Simulation summary

formula  space group  functional  result
GaVBr4  C2/m  r2SCAN+U+rVV10  calculated least direct gap 0.59 eV
BiAuS2  R-3m  HSE06  calculated least direct gap 2.40 eV; calculated band gap with spin-orbit coupling 0.80 eV; calculated least direct gap with spin-orbit coupling 1.66 eV